DFT results

1. Ga dangling bond (backed by two As and one O) with Mg in place of the Ga near the interface of Al2O3 on Ga-terminated GaAs(001), 0.7 Å into the GaAs from interface 1, its upper cation-terminated (001) face against Al2O3: HISS (remark: one site in one model; one charge is only metastable; the defect moves or rebonds away from this site; the same calculation in HSE06 missed its lab check) ε(+1/0) − E_VBM, GaAs -0.09 eV